First-principles data

Q: What does LDA give for tetragonal NiCoFe (I4mm, tetragonal) (ε_biax = +1% in the (100) plane)?
A: The density of states within about 0.2 eV of the Fermi level is 1.259 states/eV per atom, the mean Fermi velocity is 2.439 10⁵ m/s, the spin polarisation near the Fermi level is -65.35 % and the largest spin moment on one atom is 2.474 μB.

Task: estimate the revTPSS result for RuPd2Pt3Si3 (Amm2) (on the lattice of RuPd2Ni3Si3).
Answer: density of states within about 0.2 eV of the Fermi level 0.419 states/eV per atom

Task: estimate the PBE result for L12-ordered PtFe₃.
Answer: density of states within about 0.2 eV of the Fermi level 1.122 states/eV per atom, mean Fermi velocity 3.090 10⁵ m/s, spin polarisation near the Fermi level -60.99 %, shear modulus (Hill average) 29.36 GPa, Young's modulus (Hill average) 83.40 GPa and elastic constant C11 185.2 GPa

Task: estimate the PBE result for TaNbVN3 (P3m1) (+2% uniaxial strain along [1-100]).
Answer: density of states within about 0.2 eV of the Fermi level 0.120 states/eV per atom

Task: estimate the PBE result for tetragonal Co₂LaAs₂ (I4/mmm, tetragonal).
Answer: density of states within about 0.2 eV of the Fermi level 0.601 states/eV per atom, spin polarisation near the Fermi level 3.61 %, largest spin moment on one atom 0.789 μB, Drude plasma energy (mean over directions) 3.829 eV, Drude plasma energy (in the basal plane) 3.429 eV and Drude plasma energy (along c) 4.525 eV

Task: estimate the PBE result for rhombohedral Fe₅Mn₂ (R3̄m, rhombohedral) (+4.5% axial strain along [0001] at fixed cross-section) (remark: doubtful).
Answer: density of states within about 0.2 eV of the Fermi level 1.873 states/eV per atom, energy relative to the unstrained cell 34.02 meV/atom and uniaxial stress, positive in tension 21.79 GPa

Q: What does PBEsol give for alpha-Ta₂C (remark: doubtful: the k-mesh, or the interpolation on it, may be too coarse)?
A: The density of states within about 0.2 eV of the Fermi level is 0.234 states/eV per atom and the mean Fermi velocity is 4.018 10⁵ m/s.

Q: What does MS2 give for Pt2Bi2Te5 (P-3m1)?
A: The density of states within about 0.2 eV of the Fermi level is 0.509 states/eV per atom.